{"compound": "scandium nitride (100)/silicon carbide (110) (F-43m) junction", "method": "r2SCAN+rVV10", "interfacial separation energy per unit area [J/m2]": 1.15, "closest atomic contact across the interface [Å]": 1.92, "interface dipole barrier [eV]": -1.95}
{"compound": "zinc(0001)/nickel fluoride (110) junction", "method": "r2SCAN+rVV10", "remark": "this method failed a lab check: work of separation", "work of separation (WoS) [J/m2]": 0.58}